Computed values

Calculations on a neutral C vacancy in In2CS in R3m (28-atom cell, from the pure elements) with MACE-MPA-0 (machine-learned potential) yield a defect formation energy of -1.91 eV.